Computed values

## rhombohedral Cs3LuCl3Br3 in R3m, at 1 GPa
PBEsol results
directional harmonic mean hole mass ⟨1/mh*⟩⁻¹: 2.181 m₀

## hexagonal MoSeTe in P-6m2
LDA results
remark: doubtful
directional harmonic mean hole mass ⟨1/mh*⟩⁻¹: 0.947 m₀

## trigonal Hf2GeO6 in P-3m1
r2SCAN results
directional harmonic mean hole mass ⟨1/mh*⟩⁻¹: 0.984 m₀

## orthorhombic PbAs2S4 in Pnma, at 1.5 GPa
PBE results
directional harmonic mean hole mass ⟨1/mh*⟩⁻¹: 0.738 m₀

## orthorhombic ordered Hf0.25Zr0.25Ti0.5O2 in Amm2
r2SCAN results
remark: doubtful
directional harmonic mean hole mass ⟨1/mh*⟩⁻¹: 1.211 m₀

## orthorhombic tritantalum pentanitride
LDA results
directional harmonic mean hole mass ⟨1/mh*⟩⁻¹: 0.526 m₀

## Cs2PtC2 in P-3m1
PW91 results
remark: doubtful
directional harmonic mean hole mass ⟨1/mh*⟩⁻¹: 0.390 m₀

## orthorhombic ordered CdSe0.5S0.5 in Pmn21, +0.5% biaxial strain in the (001) plane
r2SCAN results
remark: doubtful
directional harmonic mean hole mass ⟨1/mh*⟩⁻¹: 0.307 m₀

## trigonal ordered ZnS0.875Se0.125 in P3m1, at 20 GPa
mBJ results
directional harmonic mean hole mass ⟨1/mh*⟩⁻¹: 0.529 m₀

## rhombohedral zinc platinum fluoride (ZnPtF6) in R-3, -0.5% uniaxial strain along [11-20]
PBEsol results
remark: doubtful
directional harmonic mean hole mass ⟨1/mh*⟩⁻¹: 3.197 m₀

## rhombohedral CsKH6PbO6 in R3
r2SCAN results
remark: doubtful
directional harmonic mean hole mass ⟨1/mh*⟩⁻¹: 4.123 m₀

## monoclinic ordered Zr0.5Ti0.5O2 in C2/m, -0.5% biaxial strain in the (001) plane
PBEsol results
remark: doubtful
directional harmonic mean hole mass ⟨1/mh*⟩⁻¹: 2.331 m₀

## kesterite MgCu2SnS4, +0.75% uniaxial strain along [001]
PBEsol results
directional harmonic mean hole mass ⟨1/mh*⟩⁻¹: 0.250 m₀
strain energy per atom: 0.135 meV atom⁻¹
stress along the uniaxial loading direction (positive for tension): 0.332 GPa

## SnCO4 in C2/m
PBEsol results
remark: doubtful
directional harmonic mean hole mass ⟨1/mh*⟩⁻¹: 2.257 m₀

## HfZr2SiO8 in P-42m, at 7.5 GPa
PBE results
remark: doubtful
directional harmonic mean hole mass ⟨1/mh*⟩⁻¹: 2.658 m₀

## rhombohedral ordered ZnSn0.5Si0.5O3 in R3
r2SCAN results
remark: doubtful
directional harmonic mean hole mass ⟨1/mh*⟩⁻¹: 2.131 m₀

## monoclinic ordered Sn0.5Si0.5O2 in P21, at 3 GPa
RPBE+D3 results
directional harmonic mean hole mass ⟨1/mh*⟩⁻¹: 4.438 m₀

## trigonal ordered Mg0.25Zn0.75O in P3m1, -1.6% biaxial strain in the (0001) plane
GLLB-SC results
directional harmonic mean hole mass ⟨1/mh*⟩⁻¹: 0.985 m₀

## monoclinic ordered LaCl1.5Br1.5 in Pm
PW91 results
remark: doubtful
directional harmonic mean hole mass ⟨1/mh*⟩⁻¹: 0.926 m₀

## cubic perovskite KPbCl3
PBEsol results
directional harmonic mean hole mass ⟨1/mh*⟩⁻¹: 0.172 m₀
Voigt–Reuss–Hill shear modulus: 8.73 GPa
E_VRH: 23.44 GPa
elastic stiffness c11: 59.90 GPa
elastic stiffness c12: 7.33 GPa
elastic stiffness c44: 3.24 GPa

## orthorhombic magnesium thallium aluminum iodide (Mg2TlAlI8) in Cmmm
PBEsol results
directional harmonic mean hole mass ⟨1/mh*⟩⁻¹: 0.471 m₀

## orthorhombic ordered Ba0.5Sr0.5ZrO3 in Amm2, -2.4% uniaxial strain along [001]
PBEsol results
remark: doubtful
directional harmonic mean hole mass ⟨1/mh*⟩⁻¹: 1.233 m₀

## tetragonal ordered Ba0.5Ca0.5TiO3 in P4/mmm, at 4 GPa
PBE results
remark: doubtful
directional harmonic mean hole mass ⟨1/mh*⟩⁻¹: 1.213 m₀

## Hg2SO4 in P2/c, -1% biaxial strain in the (001) plane
rev-vdW-DF2 results
directional harmonic mean hole mass ⟨1/mh*⟩⁻¹: 0.499 m₀
strain energy per atom: 0.767 meV atom⁻¹
⟨σ∥⟩ (tension positive): -0.538 GPa